First-principles data

Calculations on Al1 Co1 Cu1 (space group No. 74) with PBEsol yield an electronic density of states near the Fermi level (within about 0.2 eV) of 0.628 states/eV per atom, a spin polarization near EF of -31.41 % and a largest local magnetic moment (spin contribution) of 0.935 Bohr magnetons.
Calculations on RhNi6Ag (space group P4/mmm) (on the lattice of RhNi6Cu) with r2SCAN yield an electronic density of states near the Fermi level (within about 0.2 eV) of 0.944 states/eV per atom, a spin polarization near EF of -68.34 % and a largest local magnetic moment (spin contribution) of 0.896 Bohr magnetons.
With r2SCAN, we obtain for isoferroplatinum (FePt₃) (at 7.5 GPa) (remark: not the ground state) an electronic density of states near the Fermi level (within about 0.2 eV) of 0.751 states/eV per atom, a ⟨vF⟩ of 4.267 10⁵ m/s, a spin polarization near EF of -26.64 % and a largest local magnetic moment (spin contribution) of 3.477 Bohr magnetons. In the lab, FePt3 (Pm-3m) at ambient pressure shows an ordered moment of 3.3 μB (for Fe).
With r2SCAN, we obtain for Ga1 Li2 Mn1 Se4 (space group No. 10) an electronic density of states near the Fermi level (within about 0.2 eV) of 0.206 states/eV per atom, a spin polarization near EF of 95.24 % and a largest local magnetic moment (spin contribution) of 4.011 Bohr magnetons.
With HSEsol, we obtain for Ag4 In1 Sb2 Sn1 (space group No. 115) an electronic density of states near the Fermi level (within about 0.2 eV) of 0.271 states/eV per atom.
Calculations on Au1 La2 O6 Pd1 (space group No. 148) with PBEsol yield an electronic density of states near the Fermi level (within about 0.2 eV) of 0.410 states/eV per atom.
Calculations on In2 N1 Sb1 (space group No. 156) with r2SCAN yield an electronic density of states near the Fermi level (within about 0.2 eV) of 0.337 states/eV per atom.
With rev-vdW-DF2, we obtain for Al1 B3 N3 Sb1 (space group No. 187) (on the lattice of AlB3N3As) an electronic density of states near the Fermi level (within about 0.2 eV) of 0.107 states/eV per atom.
With WC, we obtain for TiVNbN3 (space group P3m1) an electronic density of states near the Fermi level (within about 0.2 eV) of 0.558 states/eV per atom.
Calculations on Pt1 Te5 (space group No. 65) with r2SCAN yield an electronic density of states near the Fermi level (within about 0.2 eV) of 0.256 states/eV per atom.
With SG4, we obtain for V4W3 (space group R-3m) an electronic density of states near the Fermi level (within about 0.2 eV) of 1.000 states/eV per atom.
With LDA, we obtain for Co2 Pt3 (space group No. 65) an electronic density of states near the Fermi level (within about 0.2 eV) of 1.080 states/eV per atom, a spin polarization near EF of -58.42 % and a largest local magnetic moment (spin contribution) of 1.876 Bohr magnetons.
With PBEsol, we obtain for Co1 Pd3 (space group No. 129) (on the lattice of CoNi3) an electronic density of states near the Fermi level (within about 0.2 eV) of 1.179 states/eV per atom, a spin polarization near EF of 0.07 %, an isotropic shear modulus μ (Hill approximation) of 188.8 GPa, a Hill Young's modulus EH of 519.4 GPa, an elastic constant C11 of 1100 GPa and an elastic constant C12 of 413.4 GPa.
With rMS-RPBEl, we obtain for Al2 C1 Cd1 (space group No. 194) (on the lattice of GaAl2C) an electronic density of states near the Fermi level (within about 0.2 eV) of 0.308 states/eV per atom.
With PBEsol, we obtain for Br2 O2 Se1 (space group No. 123) (on the lattice of TeO2Br2) an electronic density of states near the Fermi level (within about 0.2 eV) of 0.828 states/eV per atom.
With r2SCAN, we obtain for Cu4 Pd1 Sr1 (space group No. 187) (+1.5% biaxial strain in the (0001) plane, other dimensions held) (remark: doubtful: the k-mesh, or the interpolation on it, may be too coarse) an electronic density of states near the Fermi level (within about 0.2 eV) of 0.290 states/eV per atom.